Q: What does HSE06 hybrid DFT give for the (110) surface of Ta3V2C5 (space group I4/mmm) (8.7 Å film)?
A: The electronic density of states near the Fermi level (within about 0.2 eV) is 0.410 states/eV per atom.